Calculated properties

Within HSE06, the S(C)–C(Si) pair in 4H-SiC (4H polytype, charge +1, spin 1/2, on the hexagonal site of C and the quasi-cubic site of Si, about Cs symmetry, nucleus: S with 3 Si at 2.13 to 2.15 Å, part of the defect, 2.45 Å from the atom with the most spin) (remark: the isotropic part lacks core polarization) is found to have a smallest-magnitude principal value of the ³³S hyperfine tensor of 43.7 MHz, a principal component of A(³³S) with the second-largest magnitude of 43.9 MHz and a largest-magnitude principal value of the ³³S hyperfine tensor of 49.1 MHz.